DFT results

Compound & Case & Functional & Remark & Result \\
\hline
α-cristobalite SiO$_2$(101) slab terminated by 4.9 single Si–OH groups per nm² of surface & etch step (*O)3SiH + HF(g) → (*O)2SiHF + *OH (HF breaking the Si-O back bond), cell area 1.63 nm² & rev-vdW-DF2//r²SCAN+rVV10 & not checked against measurements & binding energy of the reactant to the surface (negative if bound) -0.64 eV; energy change on forming the product from the separated reactants 0.11 eV; energy of reaction from isolated reactants to product at the most favorable site sampled -0.38 eV \\
Si(110), with one H on each top Si atom & etch step (*Si)(*SiH)2SiCl + HCl(g) → (*SiH)2SiCl2 + *SiH (HCl breaking the Si-Si back bond), 1.25 nm² cell & HSE06-D3(BJ)//r²SCAN+rVV10 with a ωB97M-V cluster correction & not checked against measurements & binding energy of the reactant to the surface (negative if bound) -0.17 eV; energy change on forming the product from the separated reactants -0.50 eV \\
YF$_3$(010) facet & ligand transfer F* + SiCl2(CH3)2 → Cl* + SiFCl(CH3)2, which hands Cl to a top Y atom (originally bonded to 8 F), 1.66 nm² supercell & r²SCAN+rVV10 & not checked against measurements & initial-state adsorption energy E$_{ads}$ (negative values indicate binding) -0.61 eV; ΔE (separated reactants → separated products) -0.35 eV; energy of the adsorbed product state with respect to the separated reactants -1.11 eV; product desorption energy 0.76 eV \\
β-Si$_3$N$_4$ (0001) slab with 6.0 surface NH$_2$ and 6.0 surface NH per square nanometer & etch step (*N)2(*NH)Si(NH2) + HF(g) → (*N)2SiF(NH2)···*NH2 (HF adding across the Si-N back bond (to *NH), with a neighbouring group of the surface as the proton's relay), 1.50 nm² supercell & r²SCAN+rVV10 & not checked against measurements & initial-state adsorption energy E$_{ads}$ (negative values indicate binding) -0.80 eV; energy of the product relative to the separated reactants 0.22 eV \\
hydrogen-covered Si$_{0.5}$Ge$_{0.5}$ (001) surface with 2×1 periodicity, apart from the reaction site, with in-plane lattice constrained to silicon (ε = −2.0%) & reaction Ge2H6(g) → GeH3* + GeH3* (dissociative adsorption) at the two atoms of one dimer (bare Si and bare Si), 2.36 nm² supercell & rev-vdW-DF2//r²SCAN+rVV10 & not checked against measurements; one random arrangement of the alloy & binding energy before reaction (negative if bound) -0.48 eV; E(product) − E(separated reactants) -2.37 eV \\
bare anatase TiO$_2$(101) surface & etch step *Ti + *OH + HCl(g) → *Ti-Cl + H2O(g) (HCl turning OH into H2O; once the site has reacted with 1 HCl), 1.16 nm² supercell & HSE06-D3(BJ)//r²SCAN+rVV10 & not checked against measurements & initial-state adsorption energy E$_{ads}$ (negative values indicate binding) -0.73 eV; ΔE (separated reactants → separated products) -0.06 eV; energy of the adsorbed product state with respect to the separated reactants -0.74 eV; product desorption energy 0.69 eV \\
pristine Mo(110) surface & reaction Si2H6 → SiH3* + SiH3* (dissociative adsorption), 1.12 nm² supercell & RPBE//r²SCAN+rVV10 & not checked against measurements & binding energy before reaction (negative if bound) -3.23 eV; E(product) − E(separated reactants) -3.50 eV \\
fluorinated α-Al$_2$O$_3$(0001) with 15.3 F/nm² & ligand transfer F* + AlCl(CH3)2 → Cl* + AlF(CH3)2, which hands Cl to a top Al atom (originally bonded to 3 O and 3 F), 1.37 nm² supercell & r²SCAN+rVV10 & not checked against measurements & initial-state adsorption energy E$_{ads}$ (negative values indicate binding) -0.40 eV; reaction energy ΔE = E(separated products) − E(separated reactants), lowest-energy surface structure found 0.93 eV \\
(11$\bar{2}$0)-oriented α-AlF$_3$ & ligand transfer F* + HCl → Cl* + HF, which hands Cl to a top Al atom (originally bonded to 5 F), 1.39 nm² supercell & r²SCAN+rVV10 & not checked against measurements & initial-state adsorption energy E$_{ads}$ (negative values indicate binding) -0.85 eV; ΔE (separated reactants → separated products) 0.27 eV; energy of the adsorbed product state with respect to the separated reactants -1.03 eV; product desorption energy 1.31 eV \\
Ge(100)-(2×1), with one H on each dimer atom & etch step (*Ge)2(*GeH)GeF + HCl(g) → (*Ge)(*GeH)GeClF + *GeH (HCl breaking the Ge-Ge back bond), 1.28 nm² cell & HSE06-D3(BJ)//r²SCAN+rVV10 & not checked against measurements & binding energy of the reactant to the surface (negative if bound) -0.43 eV; energy change on forming the product from the separated reactants -0.07 eV \\